Computed values

Formula; Space group; Case; Method; Density of states N(E) averaged over approximately EF ± 0.2 eV [states/eV per atom]
Hf4Pd; Fmmm, #69; keeping the Ta4Pd lattice; DFT (PBEsol); 1.163